With DFT (PBEsol), we obtain for CrTiCN (R3m) (at 7.5 GPa) a magnetization M of 0.21 μ_B/atom.
With DFT (PBEsol), we obtain for Ti₂MoAl₃ (Cmmm) an intrinsic resistivity at 300 K of 21.1 μΩ·cm.
With r2SCAN+rVV10, we obtain for Mg₃CuNi₂In₃ (P6̄2m) an atomic volume of 16.8 Å3/atom.
Calculations on AlInN2 (Pmn21) with DFT (PBEsol) yield an atomic volume of 12.7 Å3/atom.
Calculations on Ti₂Pt₂GeSi (R3m) with evGW0@r2SCAN yield a calculated E_g of 1.46 eV.
With rSCAN, we obtain for Zr₂CO (Pmma) a formation energy per atom of -1.94 eV/atom.
With HSE12s, we obtain for Sc₂Ni₂Si (Immm) (under biaxial strain of -2.25% in the (001) plane) an atomic volume of 14.9 Å3/atom.
With HSE06 hybrid DFT, we obtain for CuHg₂GaS₄ (I4̄) a conduction-band effective mass of 0.12 m₀.
Calculations on Sc₂SnSe₄ (C2/m) with r2SCAN meta-GGA yield an average Sc-site bond length (6 nearest neighbors) of 2.728 Å.
Calculations on CaAg4P2 (Cmmm) with DFT (PBEsol) (remark: without LO-TO splitting) yield a highest phonon wavenumber at q = 0 (without LO–TO splitting) of 399 cm^-1.
Calculations on CaAlAs (I4/mmm) with optB86b-vdW yield a density of states N(E) averaged over approximately E_F ± 0.2 eV of 0.520 states/eV per atom.
With DFT (PBEsol), we obtain for Co₂IrAl₃ (P4/mmm) a magnetization M of 0.04 μ_B/atom.
Calculations on RhAu (P4/mmm) with LDA+SOC yield a calculated E_g of 0.00 eV.
Calculations on ScNi2Zn (Immm) with DFT (PBEsol) (remark: doubtful: the average over energy may be far from the value at the Fermi level itself, and can even change the other way) yield a density of states N(E) averaged over approximately E_F ± 0.4 eV of 0.659 states/eV per atom.
Calculations on LiBa₄CuC₂O₁₀ (I4̄2m) (+0.75% [100] uniaxial strain) with HSE06 hybrid DFT yield a calculated minimum direct energy gap of 3.452 eV, a strain energy per atom of 0.302 meV atom⁻¹ and a uniaxial stress (tension positive) of 0.906 GPa.
Calculations on In3GaAs4 (P-4m2) (on the lattice of In3GaSb4) with PET-OMAD-S (machine-learned potential) yield a lowest ω_opt(Γ) (< 0 if imaginary) of 46.35 cm^-1.